Task: estimate the hybrid DFT (HSE06) result for monoclinic GaGeNSr₂ [P2₁/m, #11].
Answer: theoretical bandgap 0.55 eV

Task: estimate the hybrid DFT (HSE06) result for orthorhombic Mo₃Ti(0 1 0) [Cmmm, #65] (slab thickness = 11.2 Å) (remark: doubtful: it includes the strain energy of another functional's geometry).
Answer: specific surface energy 2.88 J m-2

Q: What does vdW-DF-cx give for the (100) surface of Ti5Si [Cmmm] (3.9 Å film)?
A: The near-Fermi-level density of states (DOS, window half-width ≈ 0.2 eV) is 1.430 states/eV per atom.

Q: What does SevenNet-0 (machine-learned potential) give for monoclinic BaMg₂O₁₄Si₄Sr₃ [Cm, #8]?
A: The volume is 14.6 A^3/atom.

Task: estimate the DFT-LDA result for neutral antisite scandium on the zirconium sublattice in tetragonal MgScZr [P4/nmm, #129] (24-atom supercell, referenced to the pure elements) (remark: doubtful: it includes the strain energy of another functional's geometry).
Answer: defect formation enthalpy ΔH_f -0.02 eV

Q: What does DFT (r2SCAN) give for monoclinic Co₂Ni₂Ru(1 0 0) [C2/m, #12] (slab thickness = 10.8 Å)?
A: The net magnetic moment μ is 1.19 Bohr magnetons per atom.

Q: What does hybrid DFT (HSE06) give for the (010) surface of Sr5Si4 [C2/m] (7.2 Å film)?
A: The theoretical bandgap is 0.00 eV.

Task: estimate the DFT (r2SCAN) result for Zr4MoC4 [I4/m].
Answer: volume 13.7 A^3/atom